Computed values

bromellite (BeO) / PBEsol / unit-cell parameter a 2.696 angstrom / lattice constant c 4.378 angstrom / volumetric mass density 3.014 g/cm^3 / mean NN distance 1.646 angstrom / shortest Be–neighbor distance in the first coordination shell 1.646 angstrom / distance from Be to its farthest first-shell neighbor 1.654 angstrom; vs expt.: a = 2.698, c = 4.377 Å (bromellite (zincite type), 299 K, X-ray diffraction), density 3.02 g/cm³ (theoretical density)
TiPt6Si2 [P-6, no. 174], pressurized to 9 GPa / PBEsol / unit-cell parameter a 6.668 angstrom / lattice constant c 3.326 angstrom / volumetric mass density 16.53 g/cm^3 / mean NN distance 2.489 angstrom / average nearest-neighbor distance at the 3-coordinate Ti site 2.470 angstrom
WMo3Se8 [Imm2] / PBE+D3(BJ) / unit-cell parameter a 3.279 angstrom / lattice parameter b 25.47 angstrom / lattice constant c 5.680 angstrom / volumetric mass density 7.724 g/cm^3 / mean NN distance 2.529 angstrom / shortest W–neighbor distance in the first coordination shell 2.530 angstrom
Ag3W4 [Fmm2, no. 42] / PBE / unit-cell parameter a 3.174 angstrom / lattice parameter b 4.460 angstrom / lattice constant c 33.06 angstrom / volumetric mass density 15.03 g/cm^3 / mean NN distance 2.735 angstrom
InSc6YN8 [Pmm2, no. 25], +1.5% biaxial strain parallel to (001) / PBE / unit-cell parameter a 3.298 angstrom / lattice parameter b 4.677 angstrom / lattice constant c 12.89 angstrom / volumetric mass density 4.891 g/cm^3 / mean NN distance 2.272 angstrom / shortest Sc–neighbor distance in the first coordination shell 2.231 angstrom
Ga3As2Sb [Imm2, no. 44], -3% biaxial strain parallel to (100) / PBEsol / unit-cell parameter a 4.216 angstrom / lattice parameter b 12.00 angstrom / lattice constant c 5.645 angstrom / volumetric mass density 5.593 g/cm^3 / mean NN distance 2.448 angstrom / shortest Sb–neighbor distance in the first coordination shell 2.587 angstrom
ScGa2AlO6 [R3] / PBE / unit-cell parameter a 5.076 angstrom / lattice constant c 13.77 angstrom / volumetric mass density 4.983 g/cm^3 / mean NN distance 1.945 angstrom / shortest Sc–neighbor distance in the first coordination shell 2.048 angstrom / distance from Sc to its farthest first-shell neighbor 2.204 angstrom
CoNiGeSi [Pm], -1.6% uniaxial strain along [100] / PBE / unit-cell parameter a 5.193 angstrom / lattice parameter b 3.344 angstrom / lattice constant c 5.870 angstrom / volumetric mass density 7.115 g/cm^3 / mean NN distance 2.306 angstrom / shortest Si–neighbor distance in the first coordination shell 2.271 angstrom
TiWNi3Al3 [R3m] / PBEsol / unit-cell parameter a 4.144 angstrom / lattice constant c 21.17 angstrom / volumetric mass density 7.732 g/cm^3 / mean NN distance 2.468 angstrom
Mo3TaSe8 [Imm2, no. 44], +0.5% biaxial strain parallel to (010) / PBE+D3(BJ) / unit-cell parameter a 3.335 angstrom / lattice parameter b 25.15 angstrom / lattice constant c 5.780 angstrom / volumetric mass density 7.538 g/cm^3 / mean NN distance 2.543 angstrom / shortest Ta–neighbor distance in the first coordination shell 2.568 angstrom
Li2TaNbO6 [R3], -1.2% biaxial strain in the (0001) plane / PBE / unit-cell parameter a 5.124 angstrom / lattice constant c 14.04 angstrom / volumetric mass density 5.986 g/cm^3 / mean NN distance 1.927 angstrom / shortest O–neighbor distance in the first coordination shell 1.897 angstrom / distance from O to its farthest first-shell neighbor 2.287 angstrom
TiHfBr5Cl3 [P1, no. 1], -1.5% biaxial strain parallel to (001) / PBE+D3(BJ) / unit-cell parameter a 6.108 angstrom / lattice parameter b 6.264 angstrom / lattice constant c 7.758 angstrom / volumetric mass density 4.247 g/cm^3 / mean NN distance 2.406 angstrom / shortest Cl–neighbor distance in the first coordination shell 2.190 angstrom
HfGeO4 [Pmn2_1, no. 31], -1.6% biaxial strain parallel to (001) / PBEsol / unit-cell parameter a 3.772 angstrom / lattice parameter b 6.050 angstrom / lattice constant c 9.237 angstrom / volumetric mass density 4.964 g/cm^3 / mean NN distance 1.825 angstrom / shortest Hf–neighbor distance in the first coordination shell 1.910 angstrom
Sb2S2Te [I4/mmm, no. 139], pressurized to 1.5 GPa / r2SCAN / unit-cell parameter a 4.471 angstrom / lattice constant c 12.49 angstrom / volumetric mass density 5.790 g/cm^3 / mean NN distance 2.837 angstrom / shortest Te–neighbor distance in the first coordination shell 3.591 angstrom / distance from Te to its farthest first-shell neighbor 3.840 angstrom
rock-salt AlN, +1% biaxial strain parallel to (111) / PBEsol / unit-cell parameter a 4.070 angstrom / volumetric mass density 4.039 g/cm^3 / mean NN distance 2.035 angstrom / shortest Al–neighbor distance in the first coordination shell 2.035 angstrom / distance from Al to its farthest first-shell neighbor 2.035 angstrom / lattice strain Δd/d0 of the (111) planes -0.159 %; vs expt.: unstrained AlN (point group 6mm, P63mc): density 3.26 g/cm³; unstrained AlN (rocksalt, Fm-3m): a = 4.04 Å
NbCrSe4, sheet / PBE / unit-cell parameter a 3.493 angstrom / lattice parameter b 5.947 angstrom / mean NN distance 2.527 angstrom / thickness d from the bottommost to the topmost atom 3.245 angstrom